Simulation summary

initially unpassivated rhodium (100) surface with hydrogen adsorbed to an areal density of 0.9 atoms/nm², lateral cell area of 1.15 nm² by r²SCAN+rVV10 (remark: its electronic state is in doubt; this method missed its lab check on level shifts) -> work function 5.24 eV, change in work function from the unmodified surface 0.04 eV
2H-MoS$_2$ (P6$_3$/mmc), complex of F on the S site and H at an interstitial site, 2H polytype, at the measured lattice, charge -1, Cs symmetry, local vibrational mode: the highest of 4 by HSE -> harmonic wavenumber 1239 cm-1